Simulation summary

compound  symmetry  system  functional  remark  result
C4 Co1 Sc3  #71  under biaxial strain of -1% in the (001) plane  PET-MAD-S 1.6 (machine-learned potential)  -  strain energy E_s 2.536 meV atom⁻¹; mean biaxial stress (tension positive) -3.727 GPa
ordered Sn0.375Si0.625  #160  under biaxial strain of +2.4% in the (0001) plane  GFN1-xTB (tight binding)  -  strain energy E_s 9.551 meV atom⁻¹; mean biaxial stress (tension positive) 2.460 GPa
Ge1 O8 Sn1 Ti2  #47  +1.6% [001] uniaxial strain  rigid-ion Morse (force field)  -  strain energy E_s 3.389 meV atom⁻¹; uniaxial stress σ (positive in tension) 6.309 GPa
Au1 Cu1 Sn2  #164  -1.5% [0001] uniaxial strain  DFT-LDA  doubtful  strain energy E_s 2.441 meV atom⁻¹
Na1 Se2 Yb1  #166  -2% [1-100] uniaxial strain  GGA-PBE  4f levels left out  strain energy E_s 2.606 meV atom⁻¹; uniaxial stress σ (positive in tension) -1.600 GPa
BiSbSeTe2  -  sheet, +1% biaxial strain in its plane  PET-OMAD-S (machine-learned potential)  -  strain energy E_s 1.191 meV atom⁻¹; mean in-plane 2D stress (positive = tensile) 0.608 N/m
Si2GeSn  P-4m2  +1.6% uniaxial strain along [110]  PET-OMAD-S (machine-learned potential)  -  strain energy E_s 1.351 meV atom⁻¹; uniaxial stress σ (positive in tension) 1.148 GPa
tetradymite-type Sb2SeTe2  R-3m  +3.6% uniaxial strain along [0001], other dimensions held  PBE+D3(BJ)  -  strain energy E_s 4.745 meV atom⁻¹; uniaxial stress σ (positive in tension) 1.302 GPa